Computed values

- hexagonal GaN, Ta in an interstitial position (Taᵢ), q = +3: r2SCAN meta-GGA d(Ta–Ga) to the closest Ga atom 2.43 angstrom, Ta–Ga stretching force constant for the nearest Ga atom 15.7 eV/Å²